{"formula": "amorphous In-Ga-Zn oxide (In:Ga:Zn = 2:2:1)", "case": "O atom (bonded to 1 In, 2 Ga and 1 Zn; 3.88 Å from the defect) at interstitial H (charge -1; as H on metal; nearest metals In at 1.8 Å, In at 1.9 Å, Ga at 2.7 Å, Ga at 3.2 Å and In at 3.4 Å)", "xc": "HSE06 on r²SCAN geometries", "remark": "such values missed their lab check; a learned potential made the glass; usually not the lowest form at this charge", "C_Q (e²qQ/h) of ¹⁷O [MHz]": -3.37}
{"formula": "amorphous 1:2:1 indium-gallium-zinc oxide", "case": "O atom (bonded to 3 In and 1 Ga; 2.85 Å from the defect) at an O vacancy (charge +2; the missing O was bonded to 1 In, 2 Ga and 1 Zn; nearest metals Ga at 2.4 Å, Zn at 2.5 Å, In at 2.5 Å, Ga at 2.8 Å and Ga at 3.6 Å)", "xc": "r²SCAN", "remark": "such values missed their lab check; a learned potential made the glass", "C_Q (e²qQ/h) of ¹⁷O [MHz]": -2.94, "asymmetry parameter of the nuclear quadrupole interaction": 0.65}
{"formula": "amorphous oxide of Ga and Zn in the atomic ratio 1:5", "case": "O atom (bonded to 2 Ga and 1 Zn; 3.46 Å from the defect) at interstitial H (charge -1; as H on metal; nearest metals Ga at 1.6 Å, Zn at 2.0 Å, Zn at 2.8 Å, Zn at 2.9 Å and Zn at 3.1 Å)", "xc": "r²SCAN", "remark": "such values missed their lab check; a learned potential made the glass; usually not the lowest form at this charge; includes a lasting rearrangement of the glass", "C_Q (e²qQ/h) of ¹⁷O [MHz]": 5.40, "asymmetry parameter of the nuclear quadrupole interaction": 0.52}
{"formula": "amorphous In-Ga oxide (In:Ga = 1:1)", "case": "O atom (bonded to 1 In and 2 Ga; 3.79 Å from the defect) at an O vacancy holding one H (charge -1; as H on metal; the missing O was bonded to 1 In and 2 Ga; nearest metals Ga at 1.9 Å, Ga at 2.0 Å, In at 2.2 Å, In at 3.1 Å and Ga at 3.2 Å)", "xc": "r²SCAN", "remark": "such values missed their lab check; a learned potential made the glass; it may ionize in a larger cell; metals trap two of the electrons, and in HSE06 such forms are almost never as stable as charge +1", "C_Q (e²qQ/h) of ¹⁷O [MHz]": 4.74, "asymmetry parameter of the nuclear quadrupole interaction": 0.78}
{"formula": "a-InGaZnO4 obtained at a quenching rate of 270 K ps⁻¹", "case": "O atom (bonded to 2 Ga and 1 Zn; 3.10 Å from the defect) at interstitial H (charge +1; as a hydroxyl; nearest metals Ga at 2.3 Å, Zn at 2.5 Å, Zn at 2.7 Å, In at 2.8 Å and In at 3.5 Å)", "xc": "r²SCAN", "remark": "such values missed their lab check; a learned potential made the glass; includes a lasting rearrangement of the glass", "C_Q (e²qQ/h) of ¹⁷O [MHz]": 5.06, "asymmetry parameter of the nuclear quadrupole interaction": 0.48}
{"formula": "amorphous In-Ga-Zn oxide (In:Ga:Zn = 5:1:6)", "case": "O atom (bonded to 3 In and 1 Zn at 2.03 to 2.29 Å), defect-free, quenched sample 1", "xc": "LAK on r²SCAN geometries", "remark": "such values missed their lab check; a learned potential made the glass", "C_Q (e²qQ/h) of ¹⁷O [MHz]": 3.33}
{"formula": "amorphous 2:1:1 indium-gallium-zinc oxide", "case": "O atom (bonded to 3 In and 1 Zn; 2.69 Å from the defect) at an O vacancy holding two H (charge +2; as one H on metal and a hydroxyl; the missing O was bonded to 3 In and 1 Zn; nearest metals Zn at 1.8 Å, In at 2.1 Å, In at 2.4 Å, In at 2.4 Å and Ga at 3.8 Å)", "xc": "r²SCAN", "remark": "such values missed their lab check; a learned potential made the glass", "C_Q (e²qQ/h) of ¹⁷O [MHz]": 2.76, "asymmetry parameter of the nuclear quadrupole interaction": 0.35}
{"formula": "amorphous oxide of In and Ga in the atomic ratio 1:2", "case": "O atom (bonded to 2 In and 2 Ga at 1.96 to 2.26 Å), quenched, defect-free, sample ID 1", "xc": "r²SCAN", "remark": "such values missed their lab check; a learned potential made the glass", "C_Q (e²qQ/h) of ¹⁷O [MHz]": 1.18, "asymmetry parameter of the nuclear quadrupole interaction": 0.65}